First-principles data

MACE-MPA-0+D3(BJ) (machine-learned potential) gives scandium indium nitride (Sc2InN3) (P4/mmm) a cell volume per atom of 11.7 Å³/atom. DFT-PBE predicts that Zr3Tl (Pm-3n) has a DOS within ~0.4 eV of E_F of 0.955 states/eV per atom. MACE-MPA-0 (machine-learned potential) gives a neutral O vacancy (site 2 of 2) in HfZrSi2O8 (I-4m2) (36-atom cell, from the pure elements) a ΔE_f of 5.52 eV. DFT-PBEsol gives sodium copper chloride (NaCuCl2) (P3m1) a cell volume per atom of 22.7 Å³/atom. DFT (LDA) gives Cl substituting for I in demicheleite-(I) (BiSI) (Pnma) (1 in 8) (remark: doubtful: it includes the strain energy of another functional's geometry) a ΔE_sub of -0.32 eV. r2SCAN+rVV10 gives a neutral Ge vacancy (next to 1 S and 2 Se) in SnGe3SSe3 (Pm) (32-atom cell, from the pure elements) a ΔE_f of 1.45 eV. MS2 gives a freestanding sheet of SnPbPt2S3Se5 (remark: doubtful) a conduction band minimum below the vacuum level of 5.29 eV. DFT-PBEsol predicts that the (001) surface of WMoC (P21/c) (6.0 Å film) has a DOS within ~0.2 eV of E_F of 0.728 states/eV per atom. DFT-PBE predicts that BaCd2SbBi(11-20) (P3m1) (film thickness 7.4 Å) has an IP of 3.66 eV. HSE06@PBE gives a (10-10) slab of aluminum nitride (AlN) (film thickness 5.4 Å) a computed minimum direct band gap of 3.904 eV. As measured, bulk AlN (P63mc) has a band gap of 5.9 eV. HSE06@PBE predicts that Cd2Bi2O4BrCl (Pm) has a computed bandgap of 3.75 eV. MACE-MPA-0 (machine-learned potential) gives a N_C center (site 2 of 3) in 6H-SiC (1 out of 24) a ΔE_sub of -0.95 eV.